formula & symmetry & system & functional & remark & magnetic moment [μB/atom] \\
\hline
AgGdGe & P$\bar{6}$2m, no. 189 & - & HSE & - & 2.35 \\
UPO$_4$Cl & Cmcm, no. 63 & (001) slab, film thickness 7.0 Å & r²SCAN & - & 0.29 \\
Al$_6$Ni$_3$PtCo$_2$ & - & (100) film, t$_{film}$ ≈ 12 Å, surface ∥ parent {102}_tet, Ir replacing the outermost Co & HSE & - & 0.10 \\
NiPt$_4$Co$_3$ & I4/mmm, no. 139 & (100) slab, film thickness 9.4 Å & HSE & - & 1.19 \\
InFeIr2O7 & Imma & - & HSE & not the ground state; doubtful & 0.27 \\
Fe$_2$SrP$_2$ & I4/mmm, no. 139 & (101) slab, film thickness 3.6 Å & r²SCAN & - & 0.98 \\
VCuK$_2$S$_4$ & Fddd, no. 70 & (100) slab, film thickness 4.0 Å & r2SCAN+rVV10 & - & 0.25 \\
Ni$_8$Pt$_2$Fe & - & (100) film, roughly 12 angstroms thick, using the ordered phase's crystallographic axes & GGA-PBEsol & - & 0.81 \\